DFT results

- a free-standing (101) film of 6 cation layers cut from tetragonal (P42/nmc) HfO2, indexed on a 3.6 × 3.6 × 5.2 Å cell, bare, doped with 2 Gd for Hf and 1 O vacancy per 45 Å² cell, dopants in the outermost cation layer: r2SCAN on r2SCAN+rVV10 geometries (remark: not checked against measurements; the doped film is only metastable) E_sol (from bixbyite Gd2O3, releasing m-HfO2) -0.971 eV per Gd, doping-induced shift of the dopant-side vacuum level relative to the far-side vacuum level -0.14 eV